First-principles data

With binary-encounter-Bethe (BEB) theory on G0W0 levels//ωB97X-D3(BJ), we obtain for gaseous SiClBrI2 (name: bromochlorodiiodosilane) (remark: not checked against measurements) a total electron-impact ionization cross section at 10 eV of 0.0126 Å², a total electron-impact ionization cross section at 12 eV of 1.42 Å², a total electron-impact ionization cross section at 15 eV of 5.07 Å², a total electron-impact ionization cross section at 20 eV of 10.6 Å², a total electron-impact ionization cross section at 30 eV of 17.1 Å² and a total electron-impact ionization cross section at 50 eV of 21.0 Å².